Calculated properties

| Formula | System | Functional | Remark | Enthalpy of mixing from the two-dimensional end members TiSn₂S₆ and TiZr₂S₆ of the same structure type [meV per atom] |
|---|---|---|---|---|
| TiZrSnS6 | sheet | rev-vdW-DF2 | doubtful: it includes the strain energy of another functional's geometry | 9.244 |